Within HSE06, CsNa2Sb [R-3m] is found to have a formation energy of -0.47 eV/atom.
Within PET-OMat-S (machine-learned potential), Al3 Pt1 Ti2 [P6$_{3}$/mmc] is found to have a formation energy of -0.70 eV/atom.